Computed values

otherwise H-passivated Si(001)-2×1 surface, reaction SiH2Cl2(g) → SiHCl2* + H* (dissociative adsorption) at neighbouring atoms of two dimers in one row (bare Si and bare Si), 2.36 nm² surface cell by r2SCAN+rVV10 → d_Si-Si (new bond, final state) 2.33 Å, d(H-Si) of the new bond, product 1.49 Å
otherwise H-passivated Si(001)-2×1 surface, reaction Si3H8(g) → Si2H5* + SiH3* (dissociative adsorption; Si2H5 goes to the Si atom and SiH3 to the Ge atom) at neighbouring atoms of two dimers in one row (bare Si and bare Ge), 2.36 nm² surface cell by r2SCAN+rVV10 → d_Si-Si (new bond, final state) 2.36 Å, d(Si-Ge) of the new bond, product 2.37 Å
otherwise H-covered 4H-SiC(0001) with bilayer steps, reaction SiH2Cl* + H* → SiH2* + HCl(g) (elimination from an adsorbed fragment; the group's Cl leaves with the other site's H, and its Si atom bonds to that site) at an atom of a step's edge and a top atom bonded to it (C-SiH2Cl and Si-H), 2.62 nm² cell by r2SCAN+rVV10 → d_Si-Si (new bond, final state) 2.25 Å